Calculated properties

At the rev-vdW-DF2 level, a Sn2Ge4Se3Te3(010) slab (Cm) (slab thickness = 6.3 Å) (remark: doubtful: it includes the strain energy of another functional's geometry) shows a surface energy of 0.5 J/m2.

According to PBE, the (110) surface of WP (I41md) (3.4 Å film) has a surface energy of 2.0 J/m2.

According to PBEsol, a NbTi2N3(001) slab (I4/mmm) (slab thickness = 6.4 Å) has a surface energy of 1.6 J/m2.

According to MACE-MPA-0 (machine-learned potential), the (10-10) surface of CsCaBr3 (P63/mmc) (13.4 Å film) has a surface energy of 0.1 J/m2.

According to PBEsol, a Mn(001) slab (Fm-3m) (slab thickness = 7.0 Å) (remark: doubtful) has a surface energy of 4.1 J/m2.

According to PET-OMat-S (machine-learned potential), a MnYSi(100) slab (P4/nmm) (slab thickness = 9.7 Å) has a surface energy of 1.5 J/m2.

According to rSCAN, the (001) surface of Zn (Fm-3m) (9.6 Å film) (remark: doubtful: it includes the strain energy of another functional's geometry) has a surface energy of 1.0 J/m2. As measured, Zn (phase not stated) has a mean surface energy of 0.868 J/m² (at melting point, in argon, zero creep).

At the MS2 level, a HgCd2S2Se(11-20) slab (P3m1) (slab thickness = 4.3 Å) (remark: doubtful: it includes the strain energy of another functional's geometry) shows a surface energy of 0.3 J/m2.

According to SevenNet-0 (machine-learned potential), a zircon-type HfSiO4(110) slab (slab thickness = 4.7 Å) has a surface energy of 1.2 J/m2.

According to PBE, a TaN(10-10) slab (P-62m) (slab thickness = 16.5 Å) (remark: doubtful: it includes the strain energy of another functional's geometry) has a surface energy of 2.8 J/m2.

According to SevenNet-l3i5 (machine-learned potential), a NiPdTe4(010) slab (C2/m) (slab thickness = 4.0 Å) has a surface energy of 0.3 J/m2.

According to PBEsol, the (100) surface of low cristobalite (SiO2) (slab thickness = 7.5 Å) has a surface energy of 0.5 J/m2. Experiment gives SiO2 (amorphous) a mean surface energy of 0.259 J/m² (296 K, surface in air, HF solution calorimetry).

According to PBEsol, a Nb2CN(100) slab (Imm2) (slab thickness = 7.4 Å) has a surface energy of 3.1 J/m2.

According to PBEsol, the (001) surface of FeAsS (P21/c) (10.5 Å film) (remark: doubtful) has a surface energy of 1.3 J/m2.

At the WC level, the (100) surface of TaWGe4 (Cmmm) (4.7 Å film) (remark: doubtful: it includes the strain energy of another functional's geometry) shows a surface energy of 1.8 J/m2.

At the MEAM (force field) level, a fcc Ir(001) slab (Fm-3m) (slab thickness = 21.1 Å) shows a surface energy of 2.9 J/m2.